Computed values

An O atom (bonded to 3 Ga; 3.12 Å from the defect) at interstitial H (charge -1; as a hydroxyl; nearest metals Ga at 2.4 Å, Ga at 2.5 Å, Zn at 2.8 Å, Ga at 2.9 Å and Ga at 3.0 Å) in amorphous Ga-Zn oxide (Ga:Zn = 5:1) was studied in HSE06 on r2SCAN geometries (remark: such values missed their lab check; a learned potential made the glass; metals trap two of the electrons; includes a lasting rearrangement of the glass), where its quadrupole coupling C_Q of ¹⁷O equals 6.29 MHz.

The P_Ge–V_Ge complex in germanium-I (net spin 0 μB at charge -1 and 1 μB at charge -2) was studied in DD-r2SCAN (remark: the spin is unsure; depends on the cell's size; such values missed their lab check), where its vertical emission energy if radiative (electron capture at charge -1) equals 0.30 eV, its vertical photoionization energy (electron release from charge -2) equals 0.37 eV, its vertical emission energy if radiative (hole capture at charge -2) equals 0.33 eV and its vertical photoionization energy (hole release from charge -1) equals 0.41 eV.

Within HSE06, the point defect Pt_In in zinc-blende indium phosphide [F-43m, no. 216] (in its lowest form at each charge) (remark: the spin is unsure) is found to have a relaxation volume (charge 0) of -13.3 Å³, a slope of the formation energy with tensile biaxial strain in the (001) plane (charge 0) of 53 meV/% and a slope of the formation energy with tensile strain under uniaxial stress along [110] (charge 0) of 26 meV/%.

Within HSE06 (relaxed in HSE06), a substitutional fluorine impurity (F_O) in amorphous Ga2O3 (at an O site originally bonded to Ga at 1.81 Å, Ga at 1.89 Å, Ga at 1.90 Å) (remark: a learned potential made the glass; not checked against measurements; one site in one model) is found to have a Fermi level, counted upwards from the conduction band minimum, at which the ion takes two electrons and parts into a neutral O vacancy and a distant ion (charge +1) of -0.16 eV.

The band of the antisymmetric Hf-O stretch of O bonded to two Hf and Mo (mixed with the Hf-O stretch of O bonded to two Hf and Mo; antisymmetric Mo-O stretch of O bonded to two Hf and Mo; the lower in wavenumber of 2 such; one mode per cell) at the reacting site after the step O-H* + O-MoO2Cl* → (O)2MoO2* + HCl (earlier: MoO2Cl2 binds at O-H and loses Cl as HCl) on hydroxyl-covered monoclinic HfO2(001) with 7.6 bridged OH groups per nm² (1.1 nm² cell) was studied in rev-vdW-DF2 (remark: such values missed their lab check in r2SCAN+rVV10; the product may have lower forms; less sure, as it couples to atoms that were held), where its harmonic wavenumber equals 548 cm-1.

Pb on Al's site in YAG (Y3Al5O12) [Ia-3d] (on the 16a site with 6 O neighbours at a mean 1.92 Å, in the growth that favours it most, with chemical potentials relative to the elements of -1.39 eV for Pb and -6.85 eV for Al) was studied in r2SCAN with HSE06 band edges (remark: not checked against measurements), where its formation energy with Fermi level at valence band top (charge +1) equals -1.18 eV, its formation energy with Fermi level at valence band top (charge 0) equals 2.69 eV, its formation energy with Fermi level at valence band top (charge -1) equals 6.32 eV and its formation energy with Fermi level in mid gap equals 1.95 eV.

Within r2SCAN, O on N's site next to a vacancy of N in β-Si3N4 [P63/m] (on the N site with 3 Si neighbours at a mean 1.73 Å and the N site with 3 Si neighbours at a mean 1.74 Å, net spin 0 μB at charge 0 and 1 μB at charge -1, in a metastable form at charge -1) is found to have a mass-weighted displacement ΔQ between the charge states (0/-1) of 1.92 amu^½ Å and a largest displacement of an atom between the charge states (0/-1) of 0.19 Å.

The reaction Cu(PEt3)* + Cl* → Cu vacancy + CuCl(PEt3)(g) at a top Cu atom (originally bonded to 3 Cl) on CuCl(110) (1.60 nm² cell) was studied in ωB97M-V//r2SCAN+rVV10 (remark: not checked against measurements; the whole slab distorted, so it may not be the real surface), where its desorption energy of the etch product equals 2.05 eV.

An In atom (bonded to 6 O; 3.70 Å from the defect) at an O vacancy with one H 6.0 Å away (charge -1; as H on metal; the missing O was bonded to 1 In and 2 Ga; the metals nearest to the vacant site are In at 2.0 Å, Zn at 2.3 Å, Ga at 2.5 Å, Ga at 3.0 Å and In at 3.1 Å) in amorphous In-Ga-Zn oxide (In:Ga:Zn = 2:3:1) was studied in LAK on r2SCAN geometries (remark: such values missed their lab check, which had only other elements; a learned potential made the glass; it may ionize in a larger cell; metals trap two of the electrons, and in HSE06 such forms are almost never as stable as charge +1), where its quadrupole coupling C_Q of ¹¹⁵In equals 153 MHz.

The reaction Si4H10(g) → Si2H5* + Si2H5* (dissociative adsorption; the two halves go to the two atoms of one dimer) at whichever two nearby dimer atoms give the lowest path (bare Si and bare Si) on clean Si(001)-(2×1) surface (2.36 nm² cell) was studied in r2SCAN+rVV10, where its zero-point correction to the activation barrier (from the adsorbed state) equals -0.02 eV, its zero-point correction to the transition-state energy (relative to the separated reactants) equals -0.02 eV, its zero-point correction to the adsorption energy before reaction equals 0.01 eV and its zero-point correction to the reaction energy (from the separated reactants to the product) equals 0.04 eV.

The band of the rock of CH3 bonded to C (mixed with the twist of CH2 bonded to C and three Mo; the lower in wavenumber of 2 such; one mode per cell) at the reacting site before the step Et* → CH2=CH2* + H* (earlier: Et is adsorbed alone) on clean Mo(110) surface (1.1 nm² cell) was studied in r2SCAN+rVV10 (remark: not checked against measurements), where its infrared intensity (per cell, field normal to the surface) equals 0.0 km/mol.

Within LAK, Y substituting for Hf in a stack of a-HfO2 and a-SiO2 between TiN(001) electrodes, with 1.7 extra O per nm² (2.6 Å from the electrode's outer plane at interface 1 (with the amorphous HfO2), at a site bonded to 1 N + 6 O, 8.6×10¹³ per cm²) (remark: one site in one model; includes a wider rearrangement of the stack; only its sign was checked against measurements) is found to have a shift of the electron barrier (positive if the effective work function rises) of -0.07 eV.

the gas-phase oxidative addition Rh(acac)(cod) + CH4 → RhH(acac)(CH3)(cod) (acac: acetylacetonate, cod: 1,5-cyclooctadiene) was studied in PBE0-D3(BJ)//ωB97X-D3(BJ) (remark: the same calculation in ωB97M-V missed its lab check on activation energies), where its activation enthalpy at 298 K (from separated reactants, singlet path) equals 155.4 kJ/mol.

one Sr atom on free-standing monolayer 1H-MoS2 with three empty S columns about one ring was studied in rev-vdW-DF2 on r2SCAN+rVV10 geometries (remark: the same calculation in r2SCAN+rVV10 missed its lab check), where its energy relative to the free atom (at the transition state for passing through) equals 0.11 eV and its energy relative to an adatom on the pristine sheet (at the transition state for passing through) equals 1.42 eV.

the aqueous cleavage of the Ge-O bond of GeF3-OSi(OH)3 (a cluster model of a silicate of Ge) by HF (3 further explicit waters, etchant at 1 mol/L, associative path) was studied in PBE0-D3(BJ)/SMD//B3LYP-D4 (remark: this method missed its lab check), where its Gibbs energy of the product complex relative to the separated reactants (25 °C) equals -41.1 kJ/mol.

Within rev-vdW-DF2, Pt(MeCp)Me3 adsorbed on Ru(0001), with a quarter layer of O in hcp hollows (2×2) (coverage 0.99 per nm², intact) (remark: not checked against measurements; partly dissociated, with a bond stretched by over 18%) is found to have an adsorption energy (negative if bound) of -1.27 eV.

The Li_Zn–H_i complex in cubic zinc selenide (charge 0) was studied in r2SCAN, where its Bader charge of Se (mean over 3 atoms 2.5 Å from the defect's centre) equals -0.93 e, its Bader charge of Se (one atom 2.7 Å from the defect's centre) equals -0.33 e, its Bader charge of Zn (mean over 2 atoms 4.0 Å from the defect's centre) equals 0.80 e, its Bader charge of Zn (mean over 6 atoms 4.1 Å from the defect's centre) equals 0.79 e and its Bader charge of Se (mean over 3 atoms 4.7 Å from the defect's centre) equals -0.81 e.

Within optB88-vdW//rev-vdW-DF2, the reaction Si2H6* + I* → SiH3SiH2* + HI* on Si-terminated NbSi2(10-12) precovered with 5.2 I per nm² (1.53 nm² cell) (remark: the same calculation in rev-vdW-DF2 missed its lab check on clean surfaces' barriers; the barrier may be too high, as the path starts above the reactants' lowest state; the layer rearranges into a higher form than its reference, and a lower one may exist; it binds differently on the clean surface; the clean surface's value is doubtful) is found to have an energy of the transition state less that on the clean surface, both relative to the gas of 2.68 eV.

Within PBEsol on rescaled r2SCAN geometries, interstitial Br in MoN [Pnma] (most stable site, Br taken from Br2 gas) (remark: not checked against measurements; the defect's cell may have distorted, which slightly raises its energy; the small cell strains the interstitial, raising its energy) is found to have a solution energy (without zero-point energy) of 7.94 eV and a solution energy (with zero-point energy from r2SCAN) of 7.98 eV.

The reaction Ga-O-H* + SiH3(NiPr2) → Ga-O-SiH3* + HNiPr2 (next cycle's ligand exchange; following O-H* + GaMe3 → O-GaMe2* + CH4 and then O-GaMe2* + H2O → O-GaMe(OH)* + CH4 and then O-GaMe(OH)* + H2O → O-Ga(OH)2* + CH4; the grafted Ga is bonded to one O and one OH of the surface) on (101) face of α-cristobalite (SiO2) bearing 4.9 single silanols (≡Si–OH) per square nanometre (1.63 nm² cell) was studied in HSE06-D3(BJ)//r2SCAN+rVV10 (remark: not checked against measurements; the reference surface relaxed to a lower form; the starting fragment isn't quite the equation's), where its adsorption energy before reaction (negative if bound) equals -0.96 eV, its reaction energy (from the separated reactants to the separated products) equals -0.61 eV, its reaction energy (from the separated reactants to the adsorbed products, before desorption) equals -1.01 eV and its desorption energy of the gaseous product equals 0.40 eV.

Ta(NH2)Cp(CO)2 adsorbed on N-terminated ε-TaN(10-11) was studied in RPBE//rev-vdW-DF2 (remark: the same calculation in rev-vdW-DF2 missed its lab check), where its formation energy (against Ta(s), CH4(g), H2O(g), NH3(g) and H2(g)) equals 6.99 eV.

oxygen interstitial in low-density a-InGaZnO4 with a density of 5.53 g cm⁻³ (charge -2, as an oxide ion, with O bonded to Zn at 1.90 Å, Ga at 1.92 Å, Zn at 2.03 Å) was studied in r2SCAN (remark: a learned potential made the glass), where its highest harmonic wavenumber of the defect's atoms, with the host held equals 596 cm-1 and its Bader charge of that O equals -1.29 e.

The removal of one surface atom as Rh(g) on initially clean Rh(100) after adsorption of 0.9 Br atoms per nm² (1.15 nm² cell) was studied in RPBE//r2SCAN+rVV10 (remark: not checked against measurements; an upper bound), where its removal energy (at the easiest site found, with any ligands taken from the surface) equals 5.35 eV.

Al substituting for Zr at the 180° domain wall on (100) in ferroelectric orthorhombic (Pca2_1) ZrO2 (with the tetragonal pattern kept and the polar layers in register, charge -1, defect at (0, 0, 0) of the non-polar parent's cell, one defect per 51 Å² of wall, wall moving with oxygen staying in its cation tetrahedron) was studied in HSE06 on r2SCAN+rVV10 geometries (remark: not checked against measurements; depends on the cell's width), where its barrier for the same area of wall without the defect equals 0.210 eV.

Within r2SCAN, F on N's site with added H near the interface of Al2O3 on GaN(0001) (0.4 Å into the GaN from interface 1, the Ga face, (0001), of GaN against Al2O3) (remark: one site in one model; includes a wider rearrangement of the stack; not checked against measurements) is found to have a binding energy (positive if bound) relative to interstitial H 5.1 Å into the GaN (Fermi level at the CBM of GaN) of 1.47 eV.

Within HISS, a C vacancy near the interface of Al2O3 on 4H-SiC(0001) (5.9 Å into the 4H-SiC from interface 2, the C face, (000-1), of 4H-SiC against Al2O3, at a site bonded to 4 Si) (remark: one site in one model; shallow levels aren't counted) is found to have a stable charge with the Fermi level at the VBM of 4H-SiC of 2 e and a stable charge with the Fermi level at the CBM of 4H-SiC of -2 e.

the isolated neutral Hf–Tl diatomic system (lowest electronic state found) was studied in scalar-relativistic r2SCAN, where its highest occupied orbital energy (0.45 Å apart) equals -3.28 eV, its highest occupied orbital energy (0.5 Å apart) equals -3.83 eV, its highest occupied orbital energy (0.6 Å apart) equals -4.01 eV, its highest occupied orbital energy (0.7 Å apart) equals -4.29 eV, its highest occupied orbital energy (0.8 Å apart) equals -4.21 eV and its highest occupied orbital energy (0.9 Å apart) equals -4.11 eV.

the aqueous conversion of [Ce(H3SiO4)2(OH)(H2O)4] (distorted capped trigonal prismatic, doublet, ligand bound by 2 O, protonated at O ×6) to [Ce(H2SiO4)(H3SiO4)(H2O)6] (dodecahedral, doublet, ligand bound by 2 O, protonated at O ×5) (balanced by liquid water; ligand, in any protonation state: silicate) was studied in PBE0-D3(BJ)/SMD//B3LYP-D4 with no outer waters (remark: not checked against measurements), where its standard Gibbs energy change at 25 °C equals 15.9 kJ/mol.

The etch step (*GeH)(*Si)2Si(OH) + H2O(g) → (*Si)2Si(OH)2 + *GeH2 (H2O breaking the Si-Ge dimer bond) on Si0.5Ge0.5(100), with OH on each dimer's Si and H on its Ge, on alternate sides of the row (at a site where one Si atom starts bonded to O at 1.66, Si at 2.35, Si at 2.37, Ge at 2.47 Å, 1.22 nm² cell) was studied in HSE06-D3(BJ)//r2SCAN+rVV10 (remark: r2SCAN+rVV10 missed its lab check on barriers; one random arrangement of the alloy), where its activation barrier (from the adsorbed state) equals 1.35 eV, its transition-state energy (relative to the separated reactants) equals 0.74 eV and its reverse barrier equals 1.67 eV.

the second intermediate in the aqueous cleavage of the Si-Ge bond of Si(GeH3)3-GeH3 (a cluster model of SiGe) by NH2O⁻ (3 further explicit waters, etchant at 1 mol/L, associative path; at this point: with the bond broken and a new group on the center) was studied in B3LYP-D4/C-PCM, where its Si-Ge distance (bond to the leaving group) equals 4.874 Å, its Si-O distance (new bond) equals 1.700 Å and its angle between the new bond and the bond to the leaving group equals 53 degrees.

A Zr atom (bonded to 3 N and 5 C, and to Si of the surface) of intact adsorbed ZrCp(NMe2)3 on clean C54-TiSi2(001) slab (coverage 0.64 per nm²) was studied in r2SCAN ΔSCF on r2SCAN+rVV10 geometries (remark: not checked against measurements; the thin slab distorts; the surface is metastable, as it has a lower form; at best metastable, as a reacted form is lower; less sure for a transition metal in a compound), where its core-level Zr 3d5/2 binding-energy shift (relative to Zr bonded to 3 N and 5 C in gaseous ZrCp(NMe2)3, after adding the adsorbate-free surface's work function) equals -0.64 eV, its initial-state part of the Zr 3d5/2 shift (relative to Zr bonded to 3 N and 5 C in gaseous ZrCp(NMe2)3, after adding the adsorbate-free surface's work function) equals 2.28 eV and its final-state (screening) part of the Zr 3d5/2 shift (relative to Zr bonded to 3 N and 5 C in gaseous ZrCp(NMe2)3, after adding the adsorbate-free surface's work function) equals -2.92 eV.

Within rev-vdW-DF2, subsurface N_i beneath Ni/Si-terminated NiSi(010) (axes b < a < c, the most weakly bound atom of an adsorbed layer of 10.4 N atoms/nm² (6 per cell), with the others left on the surface, most stable site up to 2.15 Å deep) (remark: a host atom moved far off its site; metastable, as a structure with a displaced host atom lies lower) is found to have a vibrational frequency of N in the fixed host (lowest of three modes) of 403 cm⁻¹, a vibrational frequency of N in the fixed host (middle of three modes) of 549 cm⁻¹ and a vibrational frequency of N in the fixed host (highest of three modes) of 672 cm⁻¹.